* trigonal Al2O6W in P-31m, -3.6% biaxial strain in the (0001) plane, other dimensions held: AM05 mean high-frequency relative permittivity 5.171, zero-frequency electronic refractive index (directional average) 2.274, birefringence Δn (n_e − n_o) 0.202
* Cs2PoI6 in I4/m: r2SCAN+D3(BJ)-ATM mean high-frequency relative permittivity 4.472, zero-frequency electronic refractive index (directional average) 2.115, birefringence Δn (n_e − n_o) -0.007
* tetragonal CaNO2Ta in I4/mcm: DFT-PBEsol mean high-frequency relative permittivity 7.978, zero-frequency electronic refractive index (directional average) 2.825
* tetragonal BiLiSr in P4/nmm: DFT-PBEsol (remark: doubtful) mean high-frequency relative permittivity 13.97, κ_l,avg (300 K) 3.231 W/(m K), lattice thermal conductivity κ_⊥ (normal to c) at 300 K 3.686 W/(m K), lattice thermal conductivity κ_L along c at 300 K 2.321 W/(m K), directionally averaged lattice thermal conductivity at 300 K without isotope scattering 3.278 W/(m K), zero-frequency electronic refractive index (directional average) 3.738
* monoclinic Li4N4SnTi in C2/m: DFT-r2SCAN mean high-frequency relative permittivity 7.440, zero-frequency electronic refractive index (directional average) 2.728
* triclinic AuKO8Se2 in P-1, on the lattice of RbAuSe2O8: r2SCAN+D3(BJ)-ATM mean high-frequency relative permittivity 3.161, zero-frequency electronic refractive index (directional average) 1.778
* Sr2As2O2TeSe2 in C2/m: DFT-PBEsol (remark: doubtful) mean high-frequency relative permittivity 14.63, zero-frequency electronic refractive index (directional average) 3.825
* MgZn2In2O6 in R3m, -2% biaxial strain in the (11-20) plane: DFT-PBEsol (remark: doubtful) mean high-frequency relative permittivity 4.679, zero-frequency electronic refractive index (directional average) 2.163
* trigonal CaO6Zn5 in P31m: DFT-PBEsol (remark: doubtful) mean high-frequency relative permittivity 4.622, κ_l,avg (300 K) 12.46 W/(m K), lattice thermal conductivity κ_⊥ (normal to c) at 300 K 12.07 W/(m K), directionally averaged lattice thermal conductivity at 300 K without isotope scattering 13.01 W/(m K), zero-frequency electronic refractive index (directional average) 2.150
* rhombohedral BaBiO6SrTa in R3: AM05 mean high-frequency relative permittivity 5.449, zero-frequency electronic refractive index (directional average) 2.334, birefringence Δn (n_e − n_o) -0.047
* orthorhombic BaS4Sr3 in Cmmm: DFT-PBEsol mean high-frequency relative permittivity 4.907, zero-frequency electronic refractive index (directional average) 2.215
* tetragonal CsLiNaS4Ta in I-4: DFT-PBEsol mean high-frequency relative permittivity 4.212, zero-frequency electronic refractive index (directional average) 2.052, birefringence Δn (n_e − n_o) 0.047
* K3Sc3TeSe5 in Cm: DFT-r2SCAN mean high-frequency relative permittivity 5.999, zero-frequency electronic refractive index (directional average) 2.449
* triclinic AgCl5FSnTl in P1: DFT-r2SCAN mean high-frequency relative permittivity 3.186, zero-frequency electronic refractive index (directional average) 1.785
* rhombohedral Mg3O6Sc2 in R3m: r2SCAN+D3(BJ)-ATM mean high-frequency relative permittivity 3.408, zero-frequency electronic refractive index (directional average) 1.846, birefringence Δn (n_e − n_o) -0.062
* monoclinic HgS2Se2Zn3 in Pm: DFT-PBEsol (remark: doubtful) mean high-frequency relative permittivity 7.641, zero-frequency electronic refractive index (directional average) 2.764
* cubic AsCs2Rb in Fm-3m: AM05 (remark: doubtful) mean high-frequency relative permittivity 7.877, zero-frequency electronic refractive index (directional average) 2.807
* rhombohedral Ag2BiCl6Na in R3: DFT-PBEsol mean high-frequency relative permittivity 4.152, zero-frequency electronic refractive index (directional average) 2.038, birefringence Δn (n_e − n_o) -0.053
* BaC2 in C2/c: DFT-r2SCAN mean high-frequency relative permittivity 3.366, zero-frequency electronic refractive index (directional average) 1.835
* tetragonal Cl5Cs2ITh in I4mm: DFT-PBEsol mean high-frequency relative permittivity 2.982, zero-frequency electronic refractive index (directional average) 1.727, birefringence Δn (n_e − n_o) 0.027
* BaRaSe2 in Pmmm, 3 + 3 superlattice: DFT-PBEsol mean high-frequency relative permittivity 5.409, zero-frequency electronic refractive index (directional average) 2.326
* orthorhombic AgLiS in Pmn2_1: DFT-PBEsol (remark: doubtful) mean high-frequency relative permittivity 6.599, zero-frequency electronic refractive index (directional average) 2.569
* trigonal Cl6KMgRh in P312: DFT (LDA) mean high-frequency relative permittivity 3.322, zero-frequency electronic refractive index (directional average) 1.823, birefringence Δn (n_e − n_o) -0.230
* cubic CsRbTe in F-43m: r2SCAN+D3(BJ)-ATM mean high-frequency relative permittivity 3.270, zero-frequency electronic refractive index (directional average) 1.808, birefringence Δn (n_e − n_o) 0.000